Simulation summary

1. ScTiNi2 [P4/mmm]: DFT-r2SCAN resistivity ρ at 300 K 36.7 μΩ-cm
2. Zr₂Ge [I4/mcm, no. 140]: DFT-PBEsol resistivity ρ at 300 K 20.1 μΩ-cm